Relaxed structures from a DFT study of an adlayer of BH on Ir(100)

They can include metastable forms and reference structures, such as a clean host or a free molecule. Learned potentials proposed many of the starting structures, and made any amorphous part.

A slab (BHIr80), relaxed in rev-vdW-DF2 with the first 48 atoms held:
82
Lattice="10.9144 0 0 0 10.9144 0 0 0 25" pbc="T T F"
Ir 0 0 6
Ir 2.729 0 6
Ir 5.457 0 6
Ir 8.186 0 6
Ir 0 2.729 6
Ir 2.729 2.729 6
Ir 5.457 2.729 6
Ir 8.186 2.729 6
Ir 0 5.457 6
Ir 2.729 5.457 6
Ir 5.457 5.457 6
Ir 8.186 5.457 6
Ir 0 8.186 6
Ir 2.729 8.186 6
Ir 5.457 8.186 6
Ir 8.186 8.186 6
Ir 1.364 1.364 7.929
Ir 4.093 1.364 7.929
Ir 6.822 1.364 7.929
Ir 9.55 1.364 7.929
Ir 1.364 4.093 7.929
Ir 4.093 4.093 7.929
Ir 6.822 4.093 7.929
Ir 9.55 4.093 7.929
Ir 1.364 6.822 7.929
Ir 4.093 6.822 7.929
Ir 6.822 6.822 7.929
Ir 9.55 6.822 7.929
Ir 1.364 9.55 7.929
Ir 4.093 9.55 7.929
Ir 6.822 9.55 7.929
Ir 9.55 9.55 7.929
Ir 0 0 9.859
Ir 2.729 0 9.859
Ir 5.457 0 9.859
Ir 8.186 0 9.859
Ir 0 2.729 9.859
Ir 2.729 2.729 9.859
Ir 5.457 2.729 9.859
Ir 8.186 2.729 9.859
Ir 0 5.457 9.859
Ir 2.729 5.457 9.859
Ir 5.457 5.457 9.859
Ir 8.186 5.457 9.859
Ir 0 8.186 9.859
Ir 2.729 8.186 9.859
Ir 5.457 8.186 9.859
Ir 8.186 8.186 9.859
Ir 1.364 1.364 11.815
Ir 4.096 1.364 11.824
Ir 6.822 1.364 11.83
Ir 9.547 1.364 11.824
Ir 1.364 4.096 11.824
Ir 4.083 4.082 11.805
Ir 6.822 4.096 11.824
Ir 9.561 4.082 11.805
Ir 1.364 6.822 11.83
Ir 4.096 6.822 11.824
Ir 6.822 6.822 11.787
Ir 9.547 6.822 11.824
Ir 1.364 9.547 11.824
Ir 6.822 9.547 11.824
Ir 4.082 9.561 11.805
Ir 9.561 9.561 11.805
Ir -0.001 -0.001 13.639
Ir 2.729 -0.001 13.639
Ir -0.001 2.729 13.639
Ir 2.729 2.729 13.639
Ir 5.455 2.736 13.637
Ir 8.189 2.737 13.637
Ir 2.736 5.455 13.637
Ir 10.906 5.454 13.637
Ir 2.737 8.189 13.637
Ir 10.907 8.189 13.637
Ir 5.455 10.907 13.637
Ir 8.189 10.907 13.637
Ir 5.47 5.47 13.683
Ir 8.172 5.471 13.683
Ir 5.471 8.172 13.683
Ir 8.173 8.172 13.683
B 6.822 6.822 14.815
H 6.822 6.821 16.026

A slab (B3H3Ir80), relaxed in rev-vdW-DF2 with the first 48 atoms held:
86
Lattice="10.9144 0 0 0 10.9144 0 0 0 25" pbc="T T F"
Ir 0 0 6
Ir 2.729 0 6
Ir 5.457 0 6
Ir 8.186 0 6
Ir 0 2.729 6
Ir 2.729 2.729 6
Ir 5.457 2.729 6
Ir 8.186 2.729 6
Ir 0 5.457 6
Ir 2.729 5.457 6
Ir 5.457 5.457 6
Ir 8.186 5.457 6
Ir 0 8.186 6
Ir 2.729 8.186 6
Ir 5.457 8.186 6
Ir 8.186 8.186 6
Ir 1.364 1.364 7.929
Ir 4.093 1.364 7.929
Ir 6.822 1.364 7.929
Ir 9.55 1.364 7.929
Ir 1.364 4.093 7.929
Ir 4.093 4.093 7.929
Ir 6.822 4.093 7.929
Ir 9.55 4.093 7.929
Ir 1.364 6.822 7.929
Ir 4.093 6.822 7.929
Ir 6.822 6.822 7.929
Ir 9.55 6.822 7.929
Ir 1.364 9.55 7.929
Ir 4.093 9.55 7.929
Ir 6.822 9.55 7.929
Ir 9.55 9.55 7.929
Ir 0 0 9.859
Ir 2.729 0 9.859
Ir 5.457 0 9.859
Ir 8.186 0 9.859
Ir 0 2.729 9.859
Ir 2.729 2.729 9.859
Ir 5.457 2.729 9.859
Ir 8.186 2.729 9.859
Ir 0 5.457 9.859
Ir 2.729 5.457 9.859
Ir 5.457 5.457 9.859
Ir 8.186 5.457 9.859
Ir 0 8.186 9.859
Ir 2.729 8.186 9.859
Ir 5.457 8.186 9.859
Ir 8.186 8.186 9.859
Ir 1.361 1.362 11.834
Ir 4.077 1.375 11.816
Ir 6.825 1.361 11.823
Ir 9.56 1.371 11.775
Ir 1.374 4.106 11.806
Ir 4.106 4.08 11.811
Ir 6.811 4.109 11.816
Ir 9.536 4.078 11.813
Ir 1.361 6.824 11.79
Ir 4.08 6.812 11.806
Ir 6.824 6.824 11.834
Ir 9.561 6.808 11.815
Ir 1.378 9.539 11.815
Ir 6.815 9.54 11.775
Ir 4.108 9.565 11.813
Ir 9.537 9.564 11.813
Ir 2.724 2.738 13.631
Ir 5.461 2.725 13.63
Ir 5.448 5.462 13.631
Ir 8.193 5.454 13.631
Ir 2.732 10.907 13.631
Ir 10.891 0.008 13.673
Ir 8.202 2.708 13.675
Ir 10.898 2.719 13.674
Ir 0.014 5.466 13.674
Ir 2.714 5.472 13.677
Ir 0.01 8.176 13.672
Ir 2.719 8.172 13.674
Ir 5.467 8.202 13.674
Ir 8.178 8.209 13.673
Ir 5.478 10.898 13.675
Ir 8.188 10.912 13.744
B 9.553 1.367 14.817
B 1.363 6.822 14.811
B 6.819 9.547 14.817
H 9.569 1.38 16.029
H 1.361 6.825 16.022
H 6.806 9.531 16.029

A slab (B3H3Ir80), relaxed in rev-vdW-DF2 with the first 48 atoms held:
86
Lattice="10.9144 0 0 0 10.9144 0 0 0 25" pbc="T T F"
Ir 0 0 6
Ir 2.729 0 6
Ir 5.457 0 6
Ir 8.186 0 6
Ir 0 2.729 6
Ir 2.729 2.729 6
Ir 5.457 2.729 6
Ir 8.186 2.729 6
Ir 0 5.457 6
Ir 2.729 5.457 6
Ir 5.457 5.457 6
Ir 8.186 5.457 6
Ir 0 8.186 6
Ir 2.729 8.186 6
Ir 5.457 8.186 6
Ir 8.186 8.186 6
Ir 1.364 1.364 7.929
Ir 4.093 1.364 7.929
Ir 6.822 1.364 7.929
Ir 9.55 1.364 7.929
Ir 1.364 4.093 7.929
Ir 4.093 4.093 7.929
Ir 6.822 4.093 7.929
Ir 9.55 4.093 7.929
Ir 1.364 6.822 7.929
Ir 4.093 6.822 7.929
Ir 6.822 6.822 7.929
Ir 9.55 6.822 7.929
Ir 1.364 9.55 7.929
Ir 4.093 9.55 7.929
Ir 6.822 9.55 7.929
Ir 9.55 9.55 7.929
Ir 0 0 9.859
Ir 2.729 0 9.859
Ir 5.457 0 9.859
Ir 8.186 0 9.859
Ir 0 2.729 9.859
Ir 2.729 2.729 9.859
Ir 5.457 2.729 9.859
Ir 8.186 2.729 9.859
Ir 0 5.457 9.859
Ir 2.729 5.457 9.859
Ir 5.457 5.457 9.859
Ir 8.186 5.457 9.859
Ir 0 8.186 9.859
Ir 2.729 8.186 9.859
Ir 5.457 8.186 9.859
Ir 8.186 8.186 9.859
Ir 1.364 1.34 11.8
Ir 6.822 1.347 11.79
Ir 4.09 1.37 11.83
Ir 9.554 1.37 11.83
Ir 1.364 4.097 11.829
Ir 4.103 4.086 11.778
Ir 6.821 4.096 11.831
Ir 9.54 4.086 11.778
Ir 1.364 6.833 11.762
Ir 4.088 6.817 11.829
Ir 6.821 6.841 11.799
Ir 9.555 6.817 11.829
Ir 1.364 9.543 11.831
Ir 6.822 9.547 11.831
Ir 4.103 9.563 11.808
Ir 9.54 9.563 11.809
Ir 0.001 -0.001 13.633
Ir 2.727 -0.001 13.633
Ir 5.459 0.007 13.634
Ir 8.184 0.007 13.634
Ir 5.452 8.181 13.631
Ir 8.191 8.18 13.631
Ir 2.74 2.75 13.672
Ir 5.445 2.744 13.675
Ir 8.197 2.743 13.674
Ir 10.903 2.749 13.672
Ir 5.438 5.445 13.674
Ir 8.205 5.445 13.675
Ir 0.004 5.456 13.74
Ir 2.725 5.457 13.739
Ir 0.015 8.162 13.675
Ir 2.712 8.162 13.675
B 4.097 4.087 14.815
B 9.548 4.09 14.814
B 1.365 6.825 14.822
H 4.109 4.075 16.026
H 9.536 4.077 16.026
H 1.365 6.848 16.034

A slab (B3H3Ir80), relaxed in rev-vdW-DF2 with the first 48 atoms held:
86
Lattice="10.9144 0 0 0 10.9144 0 0 0 25" pbc="T T F"
Ir 0 0 6
Ir 2.729 0 6
Ir 5.457 0 6
Ir 8.186 0 6
Ir 0 2.729 6
Ir 2.729 2.729 6
Ir 5.457 2.729 6
Ir 8.186 2.729 6
Ir 0 5.457 6
Ir 2.729 5.457 6
Ir 5.457 5.457 6
Ir 8.186 5.457 6
Ir 0 8.186 6
Ir 2.729 8.186 6
Ir 5.457 8.186 6
Ir 8.186 8.186 6
Ir 1.364 1.364 7.929
Ir 4.093 1.364 7.929
Ir 6.822 1.364 7.929
Ir 9.55 1.364 7.929
Ir 1.364 4.093 7.929
Ir 4.093 4.093 7.929
Ir 6.822 4.093 7.929
Ir 9.55 4.093 7.929
Ir 1.364 6.822 7.929
Ir 4.093 6.822 7.929
Ir 6.822 6.822 7.929
Ir 9.55 6.822 7.929
Ir 1.364 9.55 7.929
Ir 4.093 9.55 7.929
Ir 6.822 9.55 7.929
Ir 9.55 9.55 7.929
Ir 0 0 9.859
Ir 2.729 0 9.859
Ir 5.457 0 9.859
Ir 8.186 0 9.859
Ir 0 2.729 9.859
Ir 2.729 2.729 9.859
Ir 5.457 2.729 9.859
Ir 8.186 2.729 9.859
Ir 0 5.457 9.859
Ir 2.729 5.457 9.859
Ir 5.457 5.457 9.859
Ir 8.186 5.457 9.859
Ir 0 8.186 9.859
Ir 2.729 8.186 9.859
Ir 5.457 8.186 9.859
Ir 8.186 8.186 9.859
Ir 1.364 1.364 11.825
Ir 4.115 1.364 11.796
Ir 6.822 1.364 11.838
Ir 9.528 1.364 11.796
Ir 1.364 4.095 11.794
Ir 4.079 4.082 11.813
Ir 6.822 4.094 11.828
Ir 9.564 4.082 11.813
Ir 1.364 6.822 11.833
Ir 4.114 6.822 11.797
Ir 6.822 6.822 11.791
Ir 9.529 6.822 11.797
Ir 1.364 9.548 11.794
Ir 6.822 9.549 11.828
Ir 4.079 9.561 11.813
Ir 9.564 9.561 11.813
Ir 5.447 2.733 13.633
Ir 8.196 2.733 13.633
Ir 5.447 10.91 13.633
Ir 8.197 10.911 13.634
Ir 0.011 2.741 13.676
Ir 2.718 2.741 13.676
Ir 0.006 5.445 13.674
Ir 2.723 5.445 13.674
Ir 5.464 5.474 13.677
Ir 8.179 5.475 13.677
Ir 0.006 8.199 13.674
Ir 2.723 8.199 13.674
Ir 5.464 8.169 13.677
Ir 8.179 8.169 13.677
Ir 0.011 10.902 13.676
Ir 2.718 10.902 13.676
B 1.364 4.093 14.809
B 6.822 6.822 14.813
B 1.364 9.55 14.809
H 1.364 4.097 16.02
H 6.821 6.822 16.024
H 1.364 9.546 16.02

A slab (B3H3Ir80), relaxed in rev-vdW-DF2 with the first 48 atoms held:
86
Lattice="10.9144 0 0 0 10.9144 0 0 0 25" pbc="T T F"
Ir 0 0 6
Ir 2.729 0 6
Ir 5.457 0 6
Ir 8.186 0 6
Ir 0 2.729 6
Ir 2.729 2.729 6
Ir 5.457 2.729 6
Ir 8.186 2.729 6
Ir 0 5.457 6
Ir 2.729 5.457 6
Ir 5.457 5.457 6
Ir 8.186 5.457 6
Ir 0 8.186 6
Ir 2.729 8.186 6
Ir 5.457 8.186 6
Ir 8.186 8.186 6
Ir 1.364 1.364 7.929
Ir 4.093 1.364 7.929
Ir 6.822 1.364 7.929
Ir 9.55 1.364 7.929
Ir 1.364 4.093 7.929
Ir 4.093 4.093 7.929
Ir 6.822 4.093 7.929
Ir 9.55 4.093 7.929
Ir 1.364 6.822 7.929
Ir 4.093 6.822 7.929
Ir 6.822 6.822 7.929
Ir 9.55 6.822 7.929
Ir 1.364 9.55 7.929
Ir 4.093 9.55 7.929
Ir 6.822 9.55 7.929
Ir 9.55 9.55 7.929
Ir 0 0 9.859
Ir 2.729 0 9.859
Ir 5.457 0 9.859
Ir 8.186 0 9.859
Ir 0 2.729 9.859
Ir 2.729 2.729 9.859
Ir 5.457 2.729 9.859
Ir 8.186 2.729 9.859
Ir 0 5.457 9.859
Ir 2.729 5.457 9.859
Ir 5.457 5.457 9.859
Ir 8.186 5.457 9.859
Ir 0 8.186 9.859
Ir 2.729 8.186 9.859
Ir 5.457 8.186 9.859
Ir 8.186 8.186 9.859
Ir 1.37 1.358 11.772
Ir 4.09 1.367 11.831
Ir 6.807 1.351 11.822
Ir 9.55 1.369 11.831
Ir 1.359 4.093 11.831
Ir 4.093 4.093 11.795
Ir 6.826 4.093 11.831
Ir 9.55 4.093 11.762
Ir 1.378 6.835 11.822
Ir 4.096 6.819 11.831
Ir 6.815 6.828 11.772
Ir 9.55 6.817 11.831
Ir 4.093 9.55 11.787
Ir 6.824 9.547 11.831
Ir 1.362 9.553 11.831
Ir 9.55 9.55 11.795
Ir 5.453 2.735 13.631
Ir 2.732 5.451 13.631
Ir 2.736 8.194 13.633
Ir 10.908 8.189 13.631
Ir 5.449 10.906 13.633
Ir 8.191 10.912 13.631
Ir 0.012 0.021 13.676
Ir 2.714 0.014 13.679
Ir 2.708 2.716 13.677
Ir 8.207 2.75 13.675
Ir 10.913 2.73 13.74
Ir 10.893 5.436 13.674
Ir 5.478 5.469 13.676
Ir 8.187 5.456 13.741
Ir 5.471 8.171 13.679
Ir 8.174 8.164 13.677
B 1.368 1.362 14.818
B 9.55 4.093 14.825
B 6.818 6.822 14.819
H 1.379 1.349 16.031
H 9.551 4.094 16.037
H 6.806 6.833 16.03

A slab (B6H6Ir80), relaxed in rev-vdW-DF2 with the first 48 atoms held:
92
Lattice="10.9144 0 0 0 10.9144 0 0 0 25" pbc="T T F"
Ir 0 0 6
Ir 2.729 0 6
Ir 5.457 0 6
Ir 8.186 0 6
Ir 0 2.729 6
Ir 2.729 2.729 6
Ir 5.457 2.729 6
Ir 8.186 2.729 6
Ir 0 5.457 6
Ir 2.729 5.457 6
Ir 5.457 5.457 6
Ir 8.186 5.457 6
Ir 0 8.186 6
Ir 2.729 8.186 6
Ir 5.457 8.186 6
Ir 8.186 8.186 6
Ir 1.364 1.364 7.929
Ir 4.093 1.364 7.929
Ir 6.822 1.364 7.929
Ir 9.55 1.364 7.929
Ir 1.364 4.093 7.929
Ir 4.093 4.093 7.929
Ir 6.822 4.093 7.929
Ir 9.55 4.093 7.929
Ir 1.364 6.822 7.929
Ir 4.093 6.822 7.929
Ir 6.822 6.822 7.929
Ir 9.55 6.822 7.929
Ir 1.364 9.55 7.929
Ir 4.093 9.55 7.929
Ir 6.822 9.55 7.929
Ir 9.55 9.55 7.929
Ir 0 0 9.859
Ir 2.729 0 9.859
Ir 5.457 0 9.859
Ir 8.186 0 9.859
Ir 0 2.729 9.859
Ir 2.729 2.729 9.859
Ir 5.457 2.729 9.859
Ir 8.186 2.729 9.859
Ir 0 5.457 9.859
Ir 2.729 5.457 9.859
Ir 5.457 5.457 9.859
Ir 8.186 5.457 9.859
Ir 0 8.186 9.859
Ir 2.729 8.186 9.859
Ir 5.457 8.186 9.859
Ir 8.186 8.186 9.859
Ir 9.55 4.093 11.741
Ir 9.55 9.55 11.741
Ir 1.381 1.364 11.766
Ir 4.093 1.364 11.841
Ir 6.805 1.364 11.766
Ir 9.55 1.364 11.839
Ir 1.357 4.093 11.838
Ir 4.093 4.093 11.77
Ir 6.829 4.093 11.838
Ir 1.381 6.822 11.766
Ir 4.093 6.822 11.841
Ir 6.805 6.822 11.766
Ir 9.55 6.822 11.839
Ir 1.357 9.55 11.838
Ir 4.093 9.55 11.77
Ir 6.829 9.55 11.838
Ir 2.709 0.01 13.666
Ir 5.476 0.01 13.666
Ir 8.191 0 13.727
Ir 10.909 0 13.727
Ir 2.71 2.719 13.665
Ir 5.477 2.719 13.666
Ir 8.191 2.729 13.727
Ir 10.91 2.729 13.726
Ir 2.709 5.467 13.665
Ir 5.477 5.468 13.666
Ir 8.191 5.457 13.726
Ir 10.909 5.457 13.726
Ir 2.709 8.175 13.666
Ir 5.476 8.176 13.666
Ir 8.191 8.186 13.726
Ir 10.909 8.186 13.727
B 1.372 1.363 14.811
B 6.815 1.364 14.811
B 9.55 4.093 14.818
B 1.373 6.823 14.811
B 6.814 6.822 14.812
B 9.551 9.55 14.818
H 1.387 1.366 16.024
H 6.801 1.364 16.023
H 9.551 4.093 16.03
H 1.384 6.82 16.023
H 6.802 6.822 16.024
H 9.55 9.55 16.03

A slab (B6H6Ir80), relaxed in rev-vdW-DF2 with the first 48 atoms held:
92
Lattice="10.9144 0 0 0 10.9144 0 0 0 25" pbc="T T F"
Ir 0 0 6
Ir 2.729 0 6
Ir 5.457 0 6
Ir 8.186 0 6
Ir 0 2.729 6
Ir 2.729 2.729 6
Ir 5.457 2.729 6
Ir 8.186 2.729 6
Ir 0 5.457 6
Ir 2.729 5.457 6
Ir 5.457 5.457 6
Ir 8.186 5.457 6
Ir 0 8.186 6
Ir 2.729 8.186 6
Ir 5.457 8.186 6
Ir 8.186 8.186 6
Ir 1.364 1.364 7.929
Ir 4.093 1.364 7.929
Ir 6.822 1.364 7.929
Ir 9.55 1.364 7.929
Ir 1.364 4.093 7.929
Ir 4.093 4.093 7.929
Ir 6.822 4.093 7.929
Ir 9.55 4.093 7.929
Ir 1.364 6.822 7.929
Ir 4.093 6.822 7.929
Ir 6.822 6.822 7.929
Ir 9.55 6.822 7.929
Ir 1.364 9.55 7.929
Ir 4.093 9.55 7.929
Ir 6.822 9.55 7.929
Ir 9.55 9.55 7.929
Ir 0 0 9.859
Ir 2.729 0 9.859
Ir 5.457 0 9.859
Ir 8.186 0 9.859
Ir 0 2.729 9.859
Ir 2.729 2.729 9.859
Ir 5.457 2.729 9.859
Ir 8.186 2.729 9.859
Ir 0 5.457 9.859
Ir 2.729 5.457 9.859
Ir 5.457 5.457 9.859
Ir 8.186 5.457 9.859
Ir 0 8.186 9.859
Ir 2.729 8.186 9.859
Ir 5.457 8.186 9.859
Ir 8.186 8.186 9.859
Ir 1.372 1.372 11.754
Ir 4.092 1.36 11.838
Ir 6.815 1.369 11.75
Ir 9.552 1.362 11.838
Ir 1.36 4.091 11.838
Ir 4.103 4.103 11.786
Ir 6.826 4.089 11.838
Ir 9.545 4.1 11.75
Ir 1.369 6.814 11.751
Ir 4.088 6.826 11.837
Ir 6.812 6.811 11.786
Ir 9.554 6.823 11.839
Ir 4.1 9.545 11.75
Ir 9.542 9.542 11.754
Ir 1.363 9.553 11.838
Ir 6.822 9.554 11.838
Ir 5.457 5.458 13.624
Ir 0 0 13.724
Ir 5.457 0.001 13.728
Ir 8.188 0.003 13.725
Ir 2.709 2.709 13.661
Ir 5.477 2.708 13.666
Ir 8.191 2.724 13.724
Ir 10.913 2.726 13.725
Ir 8.206 5.438 13.666
Ir -0.001 5.457 13.727
Ir 2.708 5.477 13.666
Ir 0.002 8.187 13.725
Ir 2.723 8.191 13.724
Ir 5.438 8.206 13.666
Ir 8.205 8.206 13.661
Ir 2.728 10.912 13.725
B 1.367 1.368 14.814
B 6.821 1.365 14.815
B 9.548 4.094 14.815
B 1.368 6.82 14.814
B 4.095 9.549 14.814
B 9.547 9.547 14.814
H 1.379 1.376 16.026
H 6.812 1.376 16.027
H 9.538 4.104 16.027
H 1.377 6.809 16.026
H 4.104 9.538 16.026
H 9.537 9.537 16.026

A slab (B6H6Ir80), relaxed in rev-vdW-DF2 with the first 48 atoms held:
92
Lattice="10.9144 0 0 0 10.9144 0 0 0 25" pbc="T T F"
Ir 0 0 6
Ir 2.729 0 6
Ir 5.457 0 6
Ir 8.186 0 6
Ir 0 2.729 6
Ir 2.729 2.729 6
Ir 5.457 2.729 6
Ir 8.186 2.729 6
Ir 0 5.457 6
Ir 2.729 5.457 6
Ir 5.457 5.457 6
Ir 8.186 5.457 6
Ir 0 8.186 6
Ir 2.729 8.186 6
Ir 5.457 8.186 6
Ir 8.186 8.186 6
Ir 1.364 1.364 7.929
Ir 4.093 1.364 7.929
Ir 6.822 1.364 7.929
Ir 9.55 1.364 7.929
Ir 1.364 4.093 7.929
Ir 4.093 4.093 7.929
Ir 6.822 4.093 7.929
Ir 9.55 4.093 7.929
Ir 1.364 6.822 7.929
Ir 4.093 6.822 7.929
Ir 6.822 6.822 7.929
Ir 9.55 6.822 7.929
Ir 1.364 9.55 7.929
Ir 4.093 9.55 7.929
Ir 6.822 9.55 7.929
Ir 9.55 9.55 7.929
Ir 0 0 9.859
Ir 2.729 0 9.859
Ir 5.457 0 9.859
Ir 8.186 0 9.859
Ir 0 2.729 9.859
Ir 2.729 2.729 9.859
Ir 5.457 2.729 9.859
Ir 8.186 2.729 9.859
Ir 0 5.457 9.859
Ir 2.729 5.457 9.859
Ir 5.457 5.457 9.859
Ir 8.186 5.457 9.859
Ir 0 8.186 9.859
Ir 2.729 8.186 9.859
Ir 5.457 8.186 9.859
Ir 8.186 8.186 9.859
Ir 9.55 4.093 11.739
Ir 4.093 9.55 11.739
Ir 1.364 1.365 11.763
Ir 4.093 1.361 11.838
Ir 6.822 1.364 11.763
Ir 9.55 1.368 11.838
Ir 1.361 4.093 11.838
Ir 4.093 4.093 11.774
Ir 6.825 4.093 11.838
Ir 1.364 6.822 11.763
Ir 4.093 6.825 11.838
Ir 6.822 6.822 11.763
Ir 9.55 6.818 11.838
Ir 1.367 9.55 11.838
Ir 6.818 9.55 11.839
Ir 9.55 9.55 11.774
Ir 0.018 0.018 13.664
Ir 8.168 0.018 13.664
Ir 2.711 2.712 13.664
Ir 5.475 2.711 13.664
Ir 8.189 2.732 13.727
Ir 10.911 2.732 13.726
Ir 2.711 5.475 13.664
Ir 5.475 5.475 13.664
Ir 8.189 5.454 13.727
Ir 10.911 5.454 13.726
Ir 0.017 8.168 13.664
Ir 2.732 8.189 13.727
Ir 5.454 8.189 13.726
Ir 8.168 8.169 13.664
Ir 2.732 10.911 13.727
Ir 5.454 10.911 13.727
B 1.364 1.363 14.811
B 6.822 1.364 14.812
B 9.55 4.093 14.821
B 1.365 6.822 14.811
B 6.821 6.82 14.812
B 4.093 9.55 14.821
H 1.364 1.364 16.023
H 6.822 1.364 16.024
H 9.55 4.093 16.032
H 1.365 6.822 16.023
H 6.821 6.821 16.024
H 4.093 9.55 16.032

A slab (B6H6Ir80), relaxed in rev-vdW-DF2 with the first 48 atoms held:
92
Lattice="10.9144 0 0 0 10.9144 0 0 0 25" pbc="T T F"
Ir 0 0 6
Ir 2.729 0 6
Ir 5.457 0 6
Ir 8.186 0 6
Ir 0 2.729 6
Ir 2.729 2.729 6
Ir 5.457 2.729 6
Ir 8.186 2.729 6
Ir 0 5.457 6
Ir 2.729 5.457 6
Ir 5.457 5.457 6
Ir 8.186 5.457 6
Ir 0 8.186 6
Ir 2.729 8.186 6
Ir 5.457 8.186 6
Ir 8.186 8.186 6
Ir 1.364 1.364 7.929
Ir 4.093 1.364 7.929
Ir 6.822 1.364 7.929
Ir 9.55 1.364 7.929
Ir 1.364 4.093 7.929
Ir 4.093 4.093 7.929
Ir 6.822 4.093 7.929
Ir 9.55 4.093 7.929
Ir 1.364 6.822 7.929
Ir 4.093 6.822 7.929
Ir 6.822 6.822 7.929
Ir 9.55 6.822 7.929
Ir 1.364 9.55 7.929
Ir 4.093 9.55 7.929
Ir 6.822 9.55 7.929
Ir 9.55 9.55 7.929
Ir 0 0 9.859
Ir 2.729 0 9.859
Ir 5.457 0 9.859
Ir 8.186 0 9.859
Ir 0 2.729 9.859
Ir 2.729 2.729 9.859
Ir 5.457 2.729 9.859
Ir 8.186 2.729 9.859
Ir 0 5.457 9.859
Ir 2.729 5.457 9.859
Ir 5.457 5.457 9.859
Ir 8.186 5.457 9.859
Ir 0 8.186 9.859
Ir 2.729 8.186 9.859
Ir 5.457 8.186 9.859
Ir 8.186 8.186 9.859
Ir 4.085 4.1 11.749
Ir 9.558 4.1 11.749
Ir 6.822 1.343 11.769
Ir 1.364 1.35 11.772
Ir 4.102 1.381 11.824
Ir 9.541 1.381 11.824
Ir 1.364 4.09 11.838
Ir 6.822 4.09 11.832
Ir 1.364 6.843 11.805
Ir 4.108 6.802 11.819
Ir 6.822 6.839 11.762
Ir 9.535 6.802 11.819
Ir 4.084 9.54 11.787
Ir 9.559 9.54 11.787
Ir 1.364 9.558 11.804
Ir 6.822 9.551 11.843
Ir 0.025 0.005 13.716
Ir 2.704 0.005 13.716
Ir 5.463 0.022 13.663
Ir 8.18 0.022 13.663
Ir 2.734 2.728 13.722
Ir 5.455 2.732 13.726
Ir 8.187 2.732 13.726
Ir 10.909 2.728 13.722
Ir 2.753 5.439 13.661
Ir 10.89 5.439 13.661
Ir 5.459 5.452 13.724
Ir 8.184 5.452 13.724
Ir 0.009 8.202 13.662
Ir 2.72 8.202 13.662
Ir 5.466 8.161 13.664
Ir 8.178 8.161 13.664
B 1.364 1.431 14.842
B 6.821 1.36 14.81
B 4.093 4.096 14.817
B 9.549 4.096 14.817
B 6.821 6.825 14.812
B 1.364 9.473 14.837
H 6.822 1.338 16.022
H 1.364 1.422 16.05
H 4.083 4.109 16.029
H 9.56 4.109 16.029
H 6.822 6.84 16.024
H 1.364 9.471 16.045

A slab (B9H9Ir80), relaxed in rev-vdW-DF2 with the first 48 atoms held:
98
Lattice="10.9144 0 0 0 10.9144 0 0 0 25" pbc="T T F"
Ir 0 0 6
Ir 2.729 0 6
Ir 5.457 0 6
Ir 8.186 0 6
Ir 0 2.729 6
Ir 2.729 2.729 6
Ir 5.457 2.729 6
Ir 8.186 2.729 6
Ir 0 5.457 6
Ir 2.729 5.457 6
Ir 5.457 5.457 6
Ir 8.186 5.457 6
Ir 0 8.186 6
Ir 2.729 8.186 6
Ir 5.457 8.186 6
Ir 8.186 8.186 6
Ir 1.364 1.364 7.929
Ir 4.093 1.364 7.929
Ir 6.822 1.364 7.929
Ir 9.55 1.364 7.929
Ir 1.364 4.093 7.929
Ir 4.093 4.093 7.929
Ir 6.822 4.093 7.929
Ir 9.55 4.093 7.929
Ir 1.364 6.822 7.929
Ir 4.093 6.822 7.929
Ir 6.822 6.822 7.929
Ir 9.55 6.822 7.929
Ir 1.364 9.55 7.929
Ir 4.093 9.55 7.929
Ir 6.822 9.55 7.929
Ir 9.55 9.55 7.929
Ir 0 0 9.859
Ir 2.729 0 9.859
Ir 5.457 0 9.859
Ir 8.186 0 9.859
Ir 0 2.729 9.859
Ir 2.729 2.729 9.859
Ir 5.457 2.729 9.859
Ir 8.186 2.729 9.859
Ir 0 5.457 9.859
Ir 2.729 5.457 9.859
Ir 5.457 5.457 9.859
Ir 8.186 5.457 9.859
Ir 0 8.186 9.859
Ir 2.729 8.186 9.859
Ir 5.457 8.186 9.859
Ir 8.186 8.186 9.859
Ir 1.365 1.364 11.732
Ir 6.821 1.364 11.732
Ir 4.093 4.092 11.732
Ir 9.55 4.097 11.747
Ir 1.36 6.822 11.747
Ir 6.826 6.822 11.747
Ir 9.55 9.546 11.747
Ir 4.093 9.551 11.732
Ir 4.093 1.364 11.84
Ir 9.55 1.364 11.843
Ir 1.374 4.083 11.83
Ir 6.812 4.083 11.83
Ir 4.093 6.822 11.843
Ir 9.55 6.822 11.832
Ir 1.374 9.56 11.83
Ir 6.812 9.56 11.83
Ir 2.728 -0.001 13.713
Ir 5.458 0 13.713
Ir 0.006 2.732 13.71
Ir 2.728 2.729 13.713
Ir 5.458 2.729 13.713
Ir 8.18 2.732 13.71
Ir 2.725 5.452 13.71
Ir 5.461 5.452 13.71
Ir 2.725 8.191 13.71
Ir 5.461 8.191 13.71
Ir 0.005 10.911 13.71
Ir 8.18 10.911 13.71
Ir 8.199 5.47 13.764
Ir 10.901 5.47 13.764
Ir 8.199 8.173 13.764
Ir 10.901 8.173 13.765
B 1.369 1.364 14.804
B 6.817 1.364 14.804
B 9.55 4.016 14.846
B 4.093 4.089 14.804
B 1.441 6.822 14.846
B 6.745 6.822 14.846
B 4.093 9.555 14.804
B 9.55 9.627 14.846
B 9.55 6.822 14.948
H 1.37 1.364 16.016
H 6.816 1.364 16.016
H 4.093 4.087 16.016
H 4.093 9.556 16.016
H 9.55 4 16.054
H 1.457 6.821 16.054
H 6.728 6.821 16.054
H 9.55 6.821 16.144
H 9.55 9.643 16.054
